First-principles data

When a (11-20) slab of Ba2PdGe (~9 Å thick, indexed on the ordered crystal's axes) is calculated with GAM, the average DOS within approximately ±0.2 eV of the Fermi level is 0.891 states/eV per atom.
We ran PET-OMat-S (machine-learned potential) on a neutral Zr-on-Co antisite in Zr3Co2Au (space group P4/mmm) (24-atom cell, from the pure elements) and found that its energy of formation is 1.69 eV.
We ran r2SCAN on Al at the Ti position (Al_Ti) in delta′-Ti2N (space group I41/amd, No. 141) (25% Al substitution) and found that its average DOS within approximately ±0.4 eV of the Fermi level is 0.438 states/eV per atom.
When MgCdHf2Ti2O10 (space group Cm, No. 8) is calculated with r2SCAN, the Mg–neighbour distance averaged over the 6 closest atoms is 2.126 Å and the Cd–neighbour distance averaged over the 6 closest atoms is 2.293 Å.
We ran SevenNet-0 (machine-learned potential) on Zr5Ni2Pt (space group P-4m2, No. 115) and found that its mean atomic volume is 18.3 Å³/atom.
When Sn at the Pd position (Sn_Pd) in Pd3Te8 (space group R-3, No. 148) (1-in-9 replacement) is calculated with r2SCAN, the unit-cell edge length a is 9.600 Å, the c-axis length is 10.91 Å, the ⟨d⟩ from the doped site to its 6 NNs is 3.021 Å and the volume change per atom is 3.056 %.
When Zn6S5Se (10-10) (space group P31m, No. 157) (thickness t = 17.2 Å) is calculated with r2SCAN+SOC, the calculated band gap Eg is 2.72 eV.
When Ag2B2SSe3 (space group C2, No. 5) is calculated with PBEsol, the GH is 23.58 GPa, the VRH-averaged elastic modulus E is 64.80 GPa, the Poisson's ratio from the Hill-averaged bulk and shear moduli is 0.374, the polycrystalline P-wave velocity is 4.446 km/s and the transverse sound velocity vt of the polycrystalline aggregate is 1.995 km/s.
When the (10-11) surface of Ta3C2 (space group R-3c) (9.0 Å film) is calculated with r2SCAN, the average nearest-neighbor distance ⟨dNN⟩ is 2.119 Å, the height difference between the highest and lowest nuclei in the film is 7.881 Å and the minimum distance between any two atoms is 2.039 Å.
When Cd at the Mg position (Cd_Mg) in MgHfBi (space group I4/mmm, No. 139) (25% Cd substitution) is calculated with PBEsol, the average DOS within approximately ±0.4 eV of the Fermi level is 0.441 states/eV per atom.
We ran r2SCAN-L on BeCd3Te3Se (space group R3m, No. 160) and found that its E_form is -0.53 eV per atom.
When Fe substituting for Al in CoPtNiAl (space group Cm) (1 in 9) is calculated with r2SCAN+rVV10, the average DOS within approximately ±0.4 eV of the Fermi level is 0.781 states/eV per atom, the spin polarisation of the electronic states near the Fermi level is -47.16 %, the net spin magnetisation per cell is 24.8 μB and the maximum atom-resolved spin moment is 2.874 μB.